Simulation summary

wurtzite GaN (P63mc), Fe on Ga's site next to interstitial N, charge 0, spin 2, about Cs symmetry, nucleus: Fe with 5 N at 1.77 to 2.06 Å, part of the defect and with the most spin / PBEsol on HSE06 geometries (remark: transition-metal guests' couplings missed their lab check; the orbital term is left out, and may be large) / isotropic ⁵⁷Fe hyperfine coupling a -11.0 MHz / axial ⁵⁷Fe hyperfine coupling b (A∥ = a + 2b) -3.96 MHz